{"formula": "Sr2CoAuN", "sg": "#123", "xc": "DFT-r2SCAN", "reflectance (450 nm) [%]": 38, "reflectance (550 nm) [%]": 38, "reflectance (633 nm) [%]": 33, "reflectance (650 nm) [%]": 33}
{"formula": "TaNi2Ir", "sg": "P4/mmm", "xc": "DFT-r2SCAN", "reflectance (450 nm) [%]": 60, "reflectance (550 nm) [%]": 64, "reflectance (633 nm) [%]": 65, "reflectance (650 nm) [%]": 64}
{"formula": "HfNiAl", "sg": "#189", "xc": "DFT-r2SCAN", "reflectance (450 nm) [%]": 54, "reflectance (550 nm) [%]": 57, "reflectance (633 nm) [%]": 56, "reflectance (650 nm) [%]": 56}
{"formula": "Sr2Zn4Sn3Bi", "sg": "#115", "xc": "DFT-r2SCAN", "reflectance (450 nm) [%]": 58, "reflectance (550 nm) [%]": 59, "reflectance (633 nm) [%]": 56, "reflectance (650 nm) [%]": 55}
{"formula": "La2Pd6AuB", "sg": "#12", "xc": "DFT-r2SCAN", "reflectance (450 nm) [%]": 46, "reflectance (550 nm) [%]": 49, "reflectance (633 nm) [%]": 53, "reflectance (650 nm) [%]": 54}
{"formula": "Ti3C2N", "sg": "Immm", "xc": "DFT-r2SCAN", "reflectance (450 nm) [%]": 42, "reflectance (550 nm) [%]": 37, "reflectance (633 nm) [%]": 34, "reflectance (650 nm) [%]": 34}
{"formula": "Ti2CoCu", "sg": "#123", "xc": "DFT-r2SCAN", "reflectance (450 nm) [%]": 47, "reflectance (550 nm) [%]": 42, "reflectance (633 nm) [%]": 42, "reflectance (650 nm) [%]": 42}
{"formula": "La8Ge3Se4S", "sg": "#166", "xc": "r2SCAN+rVV10", "reflectance (450 nm) [%]": 30, "reflectance (550 nm) [%]": 29, "reflectance (633 nm) [%]": 31, "reflectance (650 nm) [%]": 31}